compound  case  method  remark  transition level above valence band of monoclinic HfO2 (+3/+2) [eV]
an O vacancy with added H near the interface of monoclinic HfO2(001) on amorphous SiO2  2.0 Å into the amorphous SiO2 from interface 1  r²SCAN  one site in one model; a metastable level in HSE06; the passivant doesn't stay bonded at the defect; includes a wider rearrangement of the stack; the same calculation in HSE06 missed its lab check  4.17